DFT (r2SCAN) predicts that Li2Fe2OSe3 (space group Pc) has a ΔHf of -1.1 eV/atom.

DFT-PBE predicts that zirconium platinum antimonide (ZrPtSb) (space group F-43m) has a ΔHf of -0.7 eV/atom.

DFT (r2SCAN) predicts that sodium lithium copper bromide (Na3Li4Cu2Br11) (space group P-1) has a ΔHf of -1.3 eV/atom.

DFT (r2SCAN) predicts that potassium rhodium iridium antimonide (KRhIrSb2) (space group P4/nmm) has a cell volume per atom of 25 Å3/atom.